r²SCAN run on diamond cubic Si (Fd-3m), Pt on Si's site next to Sn on Si's site, net spin 0 μB at charge +2 and 1 μB at charge +1 (remark: one charge would lose its carrier to a band; such energies were too low in their lab check) finished: vertical emission energy for radiative electron capture at charge state +2 = 0.76 eV
r²SCAN run on monoclinic HfO2, interstitial Au atom (Au_i), net magnetization 0 μB (q = +1), 1 μB (q = 0) (remark: one charge is never the lowest (negative U); such energies were too low in their lab check) finished: vertical emission energy for radiative electron capture at charge state +1 = 0.26 eV, vertical absorption energy for exciting an electron from the defect at charge 0 to the conduction band = 2.49 eV
r²SCAN run on 3C-SiC (#216), Si vacancy defect (VSi), net magnetization 1 μB (q = +1), 0 μB (q = 0) (remark: the same atoms are lower as another defect; may be a broken-symmetry spin state; the spin is unsure; one charge would lose its carrier to a band; depends on the cell's size; such energies were too low in their lab check) finished: vertical emission energy for radiative electron capture at charge state +1 = 1.68 eV
HISS run on InGaZnO4 (#10), complex formed by antisite Ga on the Zn sublattice and an O vacancy defect (GaZn–VO), cations ordered, O site, first shell of 3 In + 1 Zn with mean distance 2.12 Å, m_tot = 1 μB at q = +2 and 0 μB at q = +1, metastable (not lowest-energy) state at q = +1 (remark: one charge is never the lowest (negative U); the pair isn't bound at some charges; such values missed their lab check) finished: vertical emission energy for radiative electron capture at charge state +2 = 0.12 eV, vertical absorption energy for exciting an electron from the defect at charge +1 to the conduction band = 2.96 eV, vertical emission energy for radiative capture of a hole by the defect in charge state +1 = 1.08 eV, vertical optical transition energy for hole ionization at q = +2 = 3.93 eV
HISS run on alpha-quartz SiO2 (P3221), Re on Si's site, net spin 1 μB at charge 0 and 2 μB at charge -1, in a metastable form at charge -1 (remark: such values missed their lab check) finished: vertical emission energy for radiative electron capture at charge state 0 = 0.95 eV, vertical absorption energy for exciting an electron from the defect at charge -1 to the conduction band = 3.94 eV, vertical emission energy for radiative capture of a hole by the defect in charge state -1 = 5.03 eV, vertical optical transition energy for hole ionization at q = 0 = 8.02 eV
DD-r2SCAN run on α-Al2O3 (#167), Ru on the Al site (RuAl), net magnetization 1 μB (q = 0), 0 μB (q = -1) (remark: such values missed their lab check) finished: vertical emission energy for radiative electron capture at charge state 0 = 3.65 eV, vertical absorption energy for exciting an electron from the defect at charge -1 to the conduction band = 5.92 eV, vertical emission energy for radiative capture of a hole by the defect in charge state -1 = 4.23 eV, vertical optical transition energy for hole ionization at q = 0 = 6.49 eV
HSE run on beta-Si3N4 (P63/m), As on Si's site, net spin 1 μB at charge 0 and 0 μB at charge -1, in a metastable form at charge 0 (remark: it has rearranged away from the named sites; one charge is never the lowest (negative U); such energies were too low in their lab check) finished: vertical emission energy for radiative electron capture at charge state 0 = 3.09 eV, vertical absorption energy for exciting an electron from the defect at charge -1 to the conduction band = 4.92 eV, vertical emission energy for radiative capture of a hole by the defect in charge state -1 = 0.84 eV, vertical optical transition energy for hole ionization at q = 0 = 2.67 eV
HSE run on β-Ga2O3, Hg on the Ga site (HgGa), Ga site with 6 O ligands, mean bond length 2.00 Å, net spin moment 1 μB when the charge is 0 and 0 μB when it is -1 (remark: the host also self-traps holes; such energies were too low in their lab check) finished: vertical emission energy for radiative capture of a hole by the defect in charge state -1 = 0.71 eV, vertical optical transition energy for hole ionization at q = 0 = 2.67 eV
r²SCAN run on c-In2O3, Cr on the In site (CrIn), In site with 6 O ligands, mean bond length 2.19 Å, net spin moment 1 μB when the charge is +2 and 2 μB when it is +1 (remark: such energies were too low in their lab check) finished: vertical emission energy for radiative electron capture at charge state +2 = 0.29 eV
HSE run on C (Fd-3m), Hg on C's site, net spin 2 μB at charge 0 and 1 μB at charge -1 (remark: the spin is unsure; such energies were too low in their lab check) finished: vertical emission energy for radiative electron capture at charge state 0 = 2.42 eV, vertical absorption energy for exciting an electron from the defect at charge -1 to the conduction band = 2.70 eV, vertical emission energy for radiative capture of a hole by the defect in charge state -1 = 2.60 eV, vertical optical transition energy for hole ionization at q = 0 = 2.87 eV
r²SCAN run on hexagonal GaN, Pd on the Ga site (PdGa), net magnetization 2 μB (q = +1), 3 μB (q = 0) (remark: such energies were too low in their lab check) finished: vertical emission energy for radiative electron capture at charge state +1 = 1.70 eV, vertical optical transition energy for hole ionization at q = +1 = 0.67 eV